Simulation summary

In2BiO5 (C2/c) by r2SCAN => minimum distance between any two atoms 2.073 angstrom